{"compound": "gas-phase protolysis Pt(MeCp)(CH3)I2 + HI → Pt(MeCp)I3 + CH4", "method": "ωB97X-D3(BJ)", "S(products) − S(reactants) at 298 K and 1 bar [J/(mol K)]": -11.5, "zero-point energy difference (products minus reactants) [kJ mol⁻¹]": 6.4}
{"compound": "β-Si3N4", "space_group": "P63/m", "system": "O on N's site next to Si on N's site, charge -1, spin 1/2, on the N site with 3 Si at a mean 1.74 Å and the N site with 3 Si at a mean 1.74 Å, about C1 symmetry, nucleus: Si with 1 O at 1.66 Å, 2 N at 1.73 to 1.75 Å and 1 Si at 2.17 Å, 3.22 Å from the atom with the most spin", "method": "r2SCAN on HSE06 geometries", "N↑ − N↓ in the atom's Voronoi cell [electrons]": 0.017}
{"compound": "monoclinic HfO2", "system": "vanadium replacing Hf, charge +2, spin 1/2, about C1 symmetry, nucleus: V with 6 O at 1.73 to 2.25 Å, part of the defect, 2.85 Å from the atom with the most spin", "method": "DD-PBE0 on HSE06 geometries", "remark": "not checked against measurements; a lower, rearranged state exists", "⁵¹V nuclear quadrupole coupling constant (NQCC) [MHz]": -3.08}
{"compound": "a-In-Ga-O (cation ratio In:Ga = 1:1)", "system": "O atom (bonded to 1 In and 2 Ga; 3.46 Å from the defect) at an O vacancy (charge 0; the missing O was bonded to 3 Ga; nearest metals Ga at 1.5 Å, Ga at 1.6 Å, Ga at 2.4 Å, In at 3.4 Å and Ga at 3.4 Å)", "method": "r2SCAN meta-GGA", "remark": "not checked against measurements; a learned potential made the glass; with the core hole its sign may differ", "O 1s BE shift (initial state only) vs. mean O BE of the defect-free film [eV]": -0.02, "change in the atom's initial-state O 1s binding energy on introducing the defect [eV]": -0.12}